First-principles data

crystal	space group	system	functional	result	experiment
Ti3CrN4 (titanium chromium nitride)	R-3m	-	DFT-r2SCAN	calculated electronic band gap 0.00 eV	-
HgBe4Se2Te3	R3m	-	DFT-HSE06	calculated minimum vertical band gap 0.983 eV	-
Sc3CoGa3Ge2	P-62m	-	DFT (LDA)	DOS within ~0.2 eV of E_F 0.305 states/eV per atom	-
CaCoNiGa2 intermetallic	P42/mmc	-	DFT (LDA)	DOS within ~0.2 eV of E_F 0.554 states/eV per atom	-
Zn2CdTe3 (zinc cadmium telluride)	Cmc21	-	DFT-PBEsol	volume 29.8 Å³ per atom	-
orthorhombic zinc germanium nitride	Pna21	+0.75% strain applied along the [100] axis	optB88-vdW	calculated minimum vertical band gap 1.908 eV	unstrained ZnGeN2 (orthorhombic, Pna21): band gap 3.3 eV
PbSi4O9	P-6c2	-	DFT-PBEsol	single-crystal elastic constant C13 100.8 GPa; single-crystal elastic constant C33 308.1 GPa; single-crystal elastic constant C44 31.89 GPa; Poisson's ratio ν_H in the Hill approximation 0.335; speed of sound (longitudinal, polycrystalline) 6.847 km/s; polycrystalline shear wave velocity 3.414 km/s	-
BeCu2ZrS4 (beryllium copper zirconium sulfide)	Ama2	-	PET-MAD-S 1.6 (machine-learned potential)	polycrystalline shear wave velocity 2.856 km/s; Debye temperature from elastic wave velocities 365.1 K	-